Simulation summary

* RhPt4Al5 (No. 83), neutral v_Al (8-fold site), 30-atom cell, μ_i = μ_i(pure element): HSE06 hybrid DFT (remark: doubtful: it includes the strain energy of another functional's geometry) ΔE_f 1.66 eV
* SnSi2 (No. 10), neutral H_i, in the silicon-rich limit, using a cell of 24 atoms: DFT-LDA (remark: doubtful: it includes the strain energy of another functional's geometry) ΔE_f 0.84 eV